DFT results

When the band of the Hf-O stretch of OH bonded to Hf (one mode per cell) at the reacting site before the step O-H* + O-MoO2Cl* → (O)2MoO2* + HCl (earlier: MoO2Cl2 binds at O-H and loses Cl as HCl) on hydroxylated monoclinic HfO2(-111), with 2.3 terminal OH and 2.3 bridging OH per nm² (1.3 nm² cell) is calculated with PBEsol (remark: other bonds also changed, which the equation doesn't show), the ⟨d⟩ of the stretching bonds is 2.043 Å.
When an ordered monolayer of the thiol C6H6S (R-SH → RS* + ½ H2, R = phenyl) on bare Al(111) (4.15 molecules per nm², 2 per cell) is calculated with optB88-vdW on rev-vdW-DF2 geometries (remark: not checked against measurements; noisy by about 0.05 eV), the substrate workfunction (WF) before SAM deposition is 4.21 eV.
When AlN:Ca,Ti (16.7 and 16.7 cat%, respectively), layered hexagonal structure with the layers fixed flat (pinned to the wurtzite polymorph's (0001) surface mesh, biaxial in-plane strain of -3%, cation disorder from a single Al32Ca8Ti8N48 SQS) is calculated with HSE06 on r2SCAN+rVV10 geometries (remark: not checked against measurements), the E_VBM − E_VBM(wurtzite film), aligned at the anions is 0.08 eV and the conduction band minimum relative to that of the wurtzite film, aligned at the anions is -0.40 eV.
When a Ge vacancy near the interface of SiO2 on relaxed Si0.25Ge0.75(001) (4.7 Å into the Si0.25Ge0.75 from interface 2, at a site bonded to 3 Ge + 1 Si, Fermi level at the VBM of Si0.25Ge0.75, against Ge) is calculated with HSE06 (remark: one site in one model; includes a wider rearrangement of the stack; not converged with the cell's size; a broken-symmetry spin state; not checked against measurements), the formation energy (q = -2) is 4.03 eV.